{"formula": "NaCl-type PaP", "xc": "r2SCAN meta-GGA", "incompressibility [GPa]": 137}
{"formula": "Bi₂FeO₆", "sg": "P321", "xc": "r2SCAN+rVV10", "mass density [g/cm^3]": 8.23, "cohesive energy Ec [eV/atom]": 4.27}
{"formula": "Ga₃BN₄(010) surface", "sg": "Cm", "xc": "r2SCAN+rVV10", "remark": "the crystal distorts in a learned potential", "electron affinity Eea calculated with a semilocal XC functional [eV]": 2.76, "ionization potential (semilocal DFT) [eV]": 5.52}
{"formula": "NiAl8W7O32", "sg": "C2", "xc": "r2SCAN+U", "remark": "the magnetic order is undecided", "maximum magnetic moment on an individual atom [μB]": 1.67, "magnetisation μ0M [T]": 0.00, "lowest energy among non-FM spin configurations, referenced to FM [meV per magnetic atom]": 0.0}
{"formula": "Hf₃Te₄", "sg": "C2/m", "xc": "DFT-LDA", "volume [Å^3/atom]": 24.9}
{"formula": "Bi₂TiO₅", "sg": "Cmc2₁", "xc": "r2SCAN meta-GGA", "r2SCAN electronic dielectric constant": 5.08}
{"formula": "Ni₆O₇(104) surface", "sg": "P1̄", "xc": "r2SCAN meta-GGA", "ΔE_H₂O* (r2SCAN) [eV]": -0.75, "ΔE_NH₃* (r2SCAN) [eV]": -1.04, "ΔEad(H₂O) − ΔEad(NH₃) from DFT with r²SCAN [eV]": 0.285}
{"formula": "Mn3TeO6", "sg": "R-3", "xc": "r2SCAN meta-GGA", "incompressibility [GPa]": 133}
{"formula": "Th(NO₃)₂(OH)₂·2H₂O", "sg": "C2/c", "xc": "derived from a search for surface states (r2SCAN)", "remark": "may differ on a face or cut of like energy", "fraction of the bulk semilocal band gap retained at the surface [%]": 97}
{"formula": "Fe₇Co₂", "sg": "P3̄m1", "xc": "r2SCAN+rVV10", "surface energy γ of the lowest-energy face in its most stable termination [J/m2]": 2.93, "work function of the most stable termination of the lowest-energy surface [eV]": 5.01}
{"formula": "Sc3TiN4", "sg": "Cmmm", "case": "(201) surface", "xc": "RPBE", "DFT-RPBE adsorption energy E_ads of H [eV]": 0.31}
{"formula": "Y₃₅BiMo₆O₇₂", "sg": "P1", "xc": "r2SCAN meta-GGA", "volume [Å^3/atom]": 13.5}